When Nb1 Pt8 V1 in Cmmm, No. 65 (on the lattice of NbVAu8) is calculated with PET-OMat-S (machine-learned potential), the lowest optical phonon at the zone centre (negative if imaginary) is 31.80 cm⁻¹.
We ran r²SCAN+D3(BJ) on zirconium monotelluride in P4/nmm, No. 129 (-1.2% biaxial strain in the (001) plane) and found that its energy relative to the unstrained cell is 4.773 meV/atom and its mean in-plane stress, positive in tension is -2.599 GPa.
We ran DFT (r2SCAN) on Cu1 Sn2 in C2/m, No. 12 and found that its computed band gap is 0.00 eV.
When Cu1 S1 Sb1 in Pmn2$_1$, No. 31 is calculated with AM05 (remark: doubtful: it includes the strain energy of another functional's geometry), the formation energy is -0.09 eV per atom.